DFT results

| Formula | Space group | Case | Functional | Remark | Result |
|---|---|---|---|---|---|
| tetragonal Ti-Fe-Co compound TiFe2Co5 | I4/mmm | - | DFT (r2SCAN) | doubtful | DOS within ~0.4 eV of EF 0.716 states/eV per atom; spin polarization near the Fermi level -21.56 %; maximum site-projected spin moment 3.056 Bohr magnetons |
| trigonal CV2 | P-3m1 | - | HSE12+SOC | - | DOS within ~0.4 eV of EF 0.200 states/eV per atom |
| orthorhombic Sc-Rh-Pd compound Sc2RhPd | Immm | - | r2SCAN+D3(BJ) | - | DOS within ~0.4 eV of EF 0.561 states/eV per atom |
| tetragonal palladium indium oxide Pd2InO4 | I41/a | - | r2SCAN+SOC | - | DOS within ~0.4 eV of EF 0.309 states/eV per atom |
| rhombohedral vanadium boride VB3 | R-3m | B_i[0] center, periodic cell with 32 atoms | hybrid DFT (HSE06) | - | DOS within ~0.4 eV of EF 0.167 states/eV per atom |
| CaNi5 | P6/mmm | neutral Ca vacancy, 36-atom cell | hybrid DFT (HSE06) | - | DOS within ~0.4 eV of EF 0.268 states/eV per atom; spin polarization near the Fermi level -24.28 %; net spin magnetisation per cell 21.39 Bohr magnetons; maximum site-projected spin moment 0.910 Bohr magnetons |
| Mg5In | Cmmm | neutral In-on-Mg antisite (site 3 of 3), 36-atom cell | GAM | - | DOS within ~0.4 eV of EF 0.442 states/eV per atom |
| monoclinic Al2CuGaHf3Rh2 | Cm | Sn_Al center, sublattice concentration 1/6 | GAM | doubtful: the average over energy may be far from the value at the Fermi level itself, and can even change the other way | DOS within ~0.4 eV of EF 0.408 states/eV per atom |
| Nb3Te | Pm-3n | I substituting for Te, 1 in 8 | r2SCAN+SOC | - | DOS within ~0.4 eV of EF 0.517 states/eV per atom |
| monoclinic tungsten hafnium telluride WHfTe4 | Cm | - | hybrid DFT (HSE06) | - | DOS within ~0.4 eV of EF 0.495 states/eV per atom |
| trigonal barium niobium titanium oxide Ba3NbTi2O9 | P-3m1 | Nb_Ba[0] center (site 1 of 2), periodic cell with 30 atoms | MS-PBEl | - | DOS within ~0.4 eV of EF 0.291 states/eV per atom |
| Sc4BiTe2Se | P2/m | neutral Te vacancy (site 1 of 2), 32-atom cell | r2SCAN+SOC | - | DOS within ~0.4 eV of EF 0.607 states/eV per atom |
| trigonal Hf-Zr-Sn compound HfZrSn | P31m | Nb_Hf center, sublattice concentration 1/9 | r2SCAN+D3(BJ)+SOC | - | DOS within ~0.4 eV of EF 0.513 states/eV per atom |
| monoclinic CrS4Sb3Se4 | C2/m | - | mBEEF | - | DOS within ~0.4 eV of EF 0.291 states/eV per atom; spin polarization near the Fermi level -5.17 %; maximum site-projected spin moment 2.872 Bohr magnetons |
| triclinic Pt-Pd-In compound Pt4Pd5In4 | P-1 | Ga_In center, sublattice concentration 1/8 | hybrid DFT (HSE06) | - | DOS within ~0.4 eV of EF 0.320 states/eV per atom |
| monoclinic Cu2Ge3SiSr2 | Pm | - | hybrid DFT (HSE06) | - | DOS within ~0.4 eV of EF 0.256 states/eV per atom |
| Co3ZnGa2 | P4/mmm | - | DFT (PBEsol) | - | DOS within ~0.4 eV of EF 0.602 states/eV per atom |
| shandite-type Pd3S2Tl2 | - | Sn_Tl center (8-fold site), sublattice concentration 1/8 | DFT (PBEsol) | - | DOS within ~0.4 eV of EF 0.500 states/eV per atom |
| tetragonal Ca-Au-Ag-Ga compound Ca2Au4AgGa3 | P-4m2 | - | hybrid DFT (HSE06) | - | DOS within ~0.4 eV of EF 0.336 states/eV per atom |
| monoclinic Ba2O12Os2PbSn | C2 | - | DFT (r2SCAN) | - | DOS within ~0.4 eV of EF 0.302 states/eV per atom; enthalpy of mixing ΔH_mix from the P312 end members BaPbOsO6 and BaSnOsO6 -11.50 meV atom⁻¹ |
| monoclinic V-Pd-Ni-Ag compound V6Pd3NiAg2 | C2/m | - | DFT (r2SCAN) | - | DOS within ~0.4 eV of EF 0.962 states/eV per atom; Hill shear modulus 70.72 GPa; modulus of elasticity (Hill average) 188.1 GPa; enthalpy of mixing ΔH_mix from the P4/mmm end members V2PdAg and V2PdNi 7.802 meV atom⁻¹; Voigt-Reuss-Hill Poisson ratio ν_VRH 0.330; longitudinal sound velocity vl (polycrystalline) 5.580 km/s |
| hP16-B3W | - | Va_B[0] center, periodic cell with 48 atoms | mBEEF | - | DOS within ~0.4 eV of EF 0.125 states/eV per atom |
| BaZnGe | Cmcm | - | r2SCAN+D3(BJ)-ATM | - | DOS within ~0.4 eV of EF 0.277 states/eV per atom |
| hexagonal Mg-Y-Cu compound MgYCu | P-62m | - | DFT (r2SCAN) | - | DOS within ~0.4 eV of EF 0.796 states/eV per atom |
| orthorhombic Ti-W compound TiW | Pmmn | Ti_W[0] center (next to 12 Ti and 2 W), periodic cell with 32 atoms | DFT (PBEsol) | - | DOS within ~0.4 eV of EF 1.243 states/eV per atom |
| orthorhombic vanadium niobium molybdenum telluride V2NbMoTe8 | Pmm2 | - | r2SCAN+rVV10 | - | DOS within ~0.4 eV of EF 0.411 states/eV per atom; spin polarization near the Fermi level 10.32 %; maximum site-projected spin moment 1.310 Bohr magnetons |
| trigonal hafnium titanium germanide HfTiGe | P31m | Va_Ti[0] center, periodic cell with 27 atoms | DFT (r2SCAN) | - | DOS within ~0.4 eV of EF 0.711 states/eV per atom |
| YCr2CoC | P4/mmm | - | DFT (PBEsol) | - | DOS within ~0.4 eV of EF 0.989 states/eV per atom; spin polarization near the Fermi level -24.23 %; maximum site-projected spin moment 1.272 Bohr magnetons |
| Mg14GaSn | P4/mmm | - | DFT (PBEsol) | - | DOS within ~0.4 eV of EF 0.409 states/eV per atom |
| tetragonal strontium copper nickel phosphide SrCuNiP2 | I-4m2 | Zn_Ni center, sublattice concentration 1/5 | DFT (LDA) | - | DOS within ~0.4 eV of EF 0.310 states/eV per atom |
| rhombohedral titanium tantalum aluminum carbide Ti3Ta2Al2C3 | R-3m | Va_Ti[0] center (3-fold site), periodic cell with 40 atoms | DFT (PBEsol) | - | DOS within ~0.4 eV of EF 0.412 states/eV per atom |
| orthorhombic chromium cobalt boride CrCoB | Fmmm | Co_Cr[0] center, periodic cell with 36 atoms | DFT (r2SCAN) | doubtful | DOS within ~0.4 eV of EF 0.564 states/eV per atom; spin polarization near the Fermi level 6.78 %; net spin magnetisation per cell 15.49 Bohr magnetons; maximum site-projected spin moment 1.744 Bohr magnetons |